When the (001) surface of PbFCl-type lanthanum fluoride selenide (P4/nmm, #129) is calculated with r²SCAN+rVV10, the surface energy per unit area is 0.61 J/m².
We ran PBE hop and exchange barriers with kinetic Monte Carlo on Cu/Rh(100) grown at 410 K with a flux of 0.05 ML s⁻¹ and found that its atoms embedded in the seed layer by exchange is 0.0 %.
We ran PBE on rhombohedral protactinium(V) oxide (R-3m, #166) and found that its heat of formation is -3.57 eV/atom.
When orthorhombic Zn3AsI3 (Cmc21, #36) is calculated with r²SCAN, the heat of formation is -0.54 eV/atom.